DFT results

r²SCAN+rVV10 predicts that monoclinic Cs2Pb2Te2Se in C2/m, no. 12 has an energy offset between the first and second valence bands of 0.94 eV.